| Compound | Case | Functional | Mean distance between bonded chromium and nitrogen atoms [Å] | Shortest nonbonded H...H distance between molecules [Å] | Shortest intermolecular C···H distance [Å] | Shortest nonbonded C...C distance between molecules [Å] |
|---|---|---|---|---|---|---|
| solid Cr(tBu-amd)2(C5H7N2) (C5H7N2 has SMILES Cc1cc(C)[n-]n1) | molecular crystal, space group P21/c, Z = 4 in the primitive cell | rev-vdW-DF2 | 2.040 | 2.23 | 2.86 | 3.59 |